compound, symmetry, theory, conduction-band effective mass [m0]
BeMg3O4, Cm, GGA-PBE, 0.37
Ga₇P₂As₅, R3m, DFT-LDA, 0.05